First-principles data

HfGeO4 (hafnium germanate) in Cmmm, at 5 GPa; PBEsol on HSE06 bands + spin-orbit coupling; direction-averaged μ_e at 300 K: 199.7 cm²/(V s)